First-principles data

With r2SCAN+U, we obtain for ZnNi4O5 (Immm) a hole effective mass along [100] of 0.62 m_e, a hole effective mass along the c axis of 3.5 m_e and an effective mass of holes in the b direction of 37 m_e.

With r²SCAN, we obtain for NaCaF3 (Pnma) an effective mass of holes in the b direction of 4.3 m_e, a hole effective mass along the c axis of 18 m_e and a hole effective mass along [100] of 23 m_e.

Calculations on Cs3PuBr7 (Cm) with r2SCAN+rVV10 yield a m*_h (∥ [101]) of 16 m_e.

With r2SCAN+rVV10, we obtain for Na3LiTh2Se6 (C2/m) a hole effective mass m_h* at 15° from the (100) normal of 2.2 m_e, an effective mass of holes in the b direction of 2.2 m_e and an effective mass of holes at 15° to the c-axis of 2.8 m_e.

Calculations on Li3CmS3 (R-3) with r²SCAN yield a basal-plane hole effective mass of 2.5 m_e and a hole effective mass along the c axis of 0.89 m_e.

With r²SCAN, we obtain for triclinic CuWO4 an effective mass of holes at 14° to the c-axis of 3.7 m_e, a hole effective mass m_h* at 25° from the (100) normal of 7.9 m_e and a hole effective mass m_h* at 23° from the b* axis of 21 m_e.

Calculations on Ca2FeNb2O8 (C2/c) with r2SCAN+U yield a hole effective mass along the c axis of 16 m_e and an effective mass of holes in the b direction of 22 m_e.

With r2SCAN+rVV10, we obtain for Cs3Ag2I2Br3 (I4/mmm) a basal-plane hole effective mass of 0.39 m_e.

With r2SCAN+rVV10, we obtain for C14H11Br2Cu2N5 (P-1) an effective mass of holes at 14° to the b-axis of 25 m_e and a hole mass 11° off [10−1] of 35 m_e.

With r2SCAN+rVV10, we obtain for Cu2FeGeTe4 (I-42m) a basal-plane hole effective mass of 0.64 m_e and a hole effective mass along the c axis of 0.53 m_e.

With r²SCAN, we obtain for LiBaB9O15 (R3c) a basal-plane hole effective mass of 31 m_e and a hole effective mass along the c axis of 17 m_e.

Calculations on CH4LaNaO7P2 (P2_1/c) with r2SCAN+rVV10 yield an effective mass of holes in the b direction of 7.0 m_e, a m* of holes at 9° from the a-axis of 15 m_e and a hole effective mass at 9 degrees from the direction perpendicular to the ab plane of 22 m_e.

Calculations on Cs2Er2NpSe6 (C2/m) with r2SCAN+rVV10 yield a m* of holes at 3° from the a-axis of 2.3 m_e, an effective mass of holes in the b direction of 11 m_e and a hole effective mass at 3 degrees from the direction perpendicular to the ab plane of 29 m_e.

With r²SCAN, we obtain for Tl3Mn2PaS6 (C2/m) a hole mass 5° off [101] of 1.0 m_e, an effective mass of holes in the b direction of 1.4 m_e and a hole mass 5° off [10−1] of 6.5 m_e.

Calculations on Ac2N2Se (C2/c) with r²SCAN yield an effective mass of holes in the b direction of 0.33 m_e, a hole mass 21° off [10−1] of 1.7 m_e and a hole mass 19° off [101] of 7.9 m_e.

With r²SCAN, we obtain for SmAlO3 perovskite a hole effective mass along [100] of 1.9 m_e, a hole effective mass along the c axis of 2.3 m_e and an effective mass of holes in the b direction of 2.4 m_e.

With r2SCAN+rVV10, we obtain for InIBr4 (C2/c) a hole effective mass along [100] of 1.2 m_e, an out-of-plane hole effective mass (⊥ ab) of 14 m_e and an effective mass of holes in the b direction of 16 m_e.

Calculations on AgMoF6 (P-1) with r2SCAN+U yield a hole mass 12° off [10−1] of 1.7 m_e, a hole mass 21° off [101] of 3.1 m_e and a hole effective mass m_h* at 3° from the b* axis of 14 m_e.

With r²SCAN, we obtain for TlCuTc2O8 (C2/m) an effective mass of holes in the b direction of 1.8 m_e, a hole mass 15° off [101] of 2.0 m_e and a hole mass 19° off [10−1] of 8.0 m_e.

Calculations on PdPuCl6 (C2/m) with r2SCAN+rVV10 yield a m*_h (∥ [10−1]) of 0.81 m_e and a m*_h (∥ [101]) of 13 m_e.

Calculations on C15H8O7S (P-1) with r2SCAN+rVV10 yield a hole mass 11° off [1−10] of 6.0 m_e and an effective mass of holes at 15° to the c-axis of 33 m_e.

Calculations on Tl3Y2BiSe6 (C2/m) with r2SCAN+rVV10 yield a hole effective mass at 5 degrees from the direction perpendicular to the ab plane of 0.24 m_e, a m* of holes at 5° from the a-axis of 0.48 m_e and an effective mass of holes in the b direction of 0.52 m_e.

With r²SCAN, we obtain for Li5TaO5 (C2/c) a hole effective mass m_h* at 5° from the (100) normal of 1.5 m_e and an effective mass of holes at 5° to the c-axis of 6.6 m_e.

With r²SCAN, we obtain for ZnPO3F (P-1) a hole mass 14° off [01−1] of 2.1 m_e and a m* of holes at 14° from the a-axis of 2.6 m_e.

Calculations on HgZnSe2 (Pna2_1) with r2SCAN+rVV10 yield a hole effective mass along [100] of 0.76 m_e, an effective mass of holes in the b direction of 0.81 m_e and a hole effective mass along the c axis of 1.2 m_e.

Calculations on PbPtF6 (R-3m) with r²SCAN yield a basal-plane hole effective mass of 4.9 m_e and a hole effective mass along the c axis of 1.0 m_e.

Calculations on Ba2ScCl7 (P2_1/c) with r2SCAN+rVV10 yield a m* of holes at 14° from the a-axis of 3.0 m_e, a hole effective mass at 14 degrees from the direction perpendicular to the ab plane of 8.0 m_e and an effective mass of holes in the b direction of 11 m_e.

Calculations on Li2BaPH (Cmcm) with r²SCAN yield a hole effective mass along the c axis of 0.28 m_e, a hole effective mass along [100] of 0.51 m_e and an effective mass of holes in the b direction of 4.4 m_e.

With r²SCAN, we obtain for PtSiSb (Pbca) an effective mass of holes in the b direction of 0.22 m_e, a hole effective mass along the c axis of 0.25 m_e and a hole effective mass along [100] of 0.28 m_e.

Calculations on Sr2LaGaSe5 (Cmc2_1) with r2SCAN+rVV10 yield an effective mass of holes in the b direction of 0.45 m_e, a hole effective mass along [100] of 2.5 m_e and a hole effective mass along the c axis of 3.5 m_e.

Calculations on BaCu2(AsO4)2 (P2_1/c) with r²SCAN yield an effective mass of holes in the b direction of 6.2 m_e, a hole effective mass at 2 degrees from the direction perpendicular to the ab plane of 8.8 m_e and a m* of holes at 2° from the a-axis of 26 m_e.

With r²SCAN, we obtain for Na5Bi(P2O7)2 (P-1) a hole mass 21° off [10−1] of 6.6 m_e and a hole mass 2° off [1−11] of 25 m_e.